{"formula": "Ag1 Ir1 La2", "sg": "R-3m", "case": "(11-20) facet, 12.6 Å slab", "xc": "DFT (PBEsol)", "work function [eV]": 3.23}
{"formula": "I6 Mn1 Rb2", "sg": "Fm-3m", "xc": "r²SCAN+rVV10", "volume [Å³/atom]": 38.6}
{"formula": "iridium diphosphide", "sg": "P2_1/c", "case": "(010) facet, 11.6 Å slab", "xc": "DFT (PBEsol)", "ionization energy [eV]": 5.16}
{"formula": "Ag4 Cd3 Sc8 Zn1", "sg": "Fmm2", "xc": "PET-OMat-S (machine-learned potential)", "volume [Å³/atom]": 20.9}
{"formula": "Ag8 Ni1", "sg": "I4/mmm", "xc": "EAM (force field)", "remark": "without LO-TO splitting", "highest zone-center phonon frequency [cm-1]": 165}
{"formula": "Pb4 S1 Se2 Te1", "sg": "R3m", "case": "(11-20) facet, 10.8 Å slab", "xc": "HSE06 hybrid DFT", "electron affinity [eV]": 3.70}
{"formula": "In8Ga4B4As15N", "sg": "Cm", "xc": "r2SCAN meta-GGA", "calculated gap between filled and empty levels [eV]": 0.000}
{"formula": "Mg2 Rh1 Sr1", "sg": "R3m", "xc": "DFT (PBEsol)", "density of states within about 0.4 eV of the Fermi level [states/eV per atom]": 0.500}